Calculated properties

| compound | case | method | remark | length of the F-Ti bond to the substrate [Å] | height above the topmost non-hydrogen atom of the adsorbate-free surface [Å] |
|---|---|---|---|---|---|
| bare C54-TiSi2(001) | F atom (bonded to Ti of the surface; one of 3 alike) of reacted SF6 (split into F3S (on Si) and 3 × F (on Ti)), coverage 0.64 per nm² | r2SCAN+rVV10 | the thin slab distorts; the surface is metastable, as it has a lower form; other products may be lower | 1.81 | 1.9 |